DFT results

## clean (110) surface of tungsten, surface W atom (bonded to H and 10 W, and to C of the adsorbate; level with the adsorbate-free surface's top heavy atom; one of 4 alike) beside the adsorbed product of the step AlMe2* → AlMe* + Me* (earlier: AlMe3 monomer dissociates at its bond to Me), coverage 0.88 per nm²
r2SCAN+rVV10 results
remark: the product may have lower forms
bonded W–H distance: 2.22 Å
d_min(W–W): 2.69 Å
longest W–W bond length: 3.17 Å
W(surface)-C(adsorbate) bond distance: 2.43 Å